ThAsPo2 (space group Cmcm, #63) by r2SCAN+rVV10 -> magnetization M 0.00 μ_B/atom
LaRu2In2B (space group P4/mmm, #123) by r2SCAN -> magnetization M 0.00 μ_B/atom
ScFeP (space group Pnma, #62) by r2SCAN -> magnetization M 0.67 μ_B/atom
CaHgOBr2 (space group P21/c, #14) by r2SCAN+rVV10 -> magnetization M 0.00 μ_B/atom
NaLi2Ni2N2 (space group Cmmm, #65) by r2SCAN+rVV10 -> magnetization M 0.00 μ_B/atom
Cs2Ag3BH4 (space group P3, #143) by r2SCAN+rVV10 -> magnetization M 0.00 μ_B/atom
BiCu2I2 (space group P-3m1, #164) by r2SCAN+rVV10 -> magnetization M 0.00 μ_B/atom
Hg7Ga2H2Te9 (space group Amm2, #38) by r2SCAN+D4 -> magnetization M 0.00 μ_B/atom
HgSO4 (space group Pmn21, #31) by r2SCAN+rVV10 -> magnetization M 0.00 μ_B/atom
PdAl2S4 (space group I4/m) by r2SCAN+rVV10 -> magnetization M 0.00 μ_B/atom
Sr2TlN (space group Cmcm) by r2SCAN+rVV10 -> magnetization M 0.00 μ_B/atom
HoMgO3 (space group Pnma, #62) by r2SCAN (remark: 4f moments left out) -> magnetization M 0.20 μ_B/atom
NaBeSb (space group P63/mmc, #194) by HSE06 -> magnetization M 0.00 μ_B/atom
NiAl2 (space group Fm-3m, #225) by r2SCAN -> magnetization M 0.00 μ_B/atom
BaAg3Sb2 (space group P6/mmm, #191) by r2SCAN -> magnetization M 0.00 μ_B/atom
Li2PdPt (space group P-3m1) by r2SCAN -> magnetization M 0.00 μ_B/atom
Sc2WO6 (space group Pnma, #62) by r2SCAN -> magnetization M 0.00 μ_B/atom
RbAuO2 (space group Cmcm) by HSE06 -> magnetization M 0.00 μ_B/atom
CaLuC4 (space group I41/amd, #141) by r2SCAN -> magnetization M 0.00 μ_B/atom
MgPt4Ga4 (space group R-3m, #166) by r2SCAN -> magnetization M 0.00 μ_B/atom
InHfS2 (space group R-3m, #166) by PBEsol -> magnetization M 0.00 μ_B/atom
LiSmSiO4 (space group I-4) by r2SCAN (remark: 4f moments left out) -> magnetization M 0.00 μ_B/atom
Li3Ag4In (space group Im-3m, #229) by r2SCAN -> magnetization M 0.00 μ_B/atom
CeSi2 (space group I41/amd, #141) by r2SCAN (remark: the magnetic order is undecided) -> magnetization M 0.30 μ_B/atom